DFT results

formula & symmetry & case & theory & result \\
\hline
ordered Cd$_{0.75}$Hg$_{0.25}$S$_{0.75}$Se$_{0.25}$ & Cm & (010) surface, 8.4 Å thin film & r2SCAN+D4 & valence band maximum below the vacuum level 6.14 eV \\
yttrium tin telluride Y$_5$SnTe$_4$ & I4/m & - & r2SCAN+SOC & average DOS within approximately ±0.4 eV of the Fermi level 0.464 states/eV per atom \\
gallium tantalum oxide GaTaO$_4$ & C2/m & (110) surface, 3.6 Å thin film & HSE12s & conduction band minimum below the vacuum level 3.13 eV \\
Sc2TiZnN & P4/mmm & neutral Ti-on-Zn antisite, 30-atom cell, from the pure elements & r²SCAN & formation enthalpy 2.04 eV \\
ordered CaAl$_{0.75}$Ga$_{0.25}$AsO & Cm & - & LDA & calculated band gap 1.66 eV \\
MgTi$_2$Ir$_2$Co$_2$Al & P$\bar{4}$m2 & Zn$_{\mathrm{Al}}$, 1/4 substitution & r²SCAN & ΔE$_{sub}$ 1.48 eV \\
NbNi4P2 & P42/mnm & - & PBEsol+DMFT & calculated band gap 0.00 eV \\
ordered CuZn$_{1.5}$Hg$_{0.5}$BSe$_4$ & C2 & - & M05 & calculated band gap 2.73 eV \\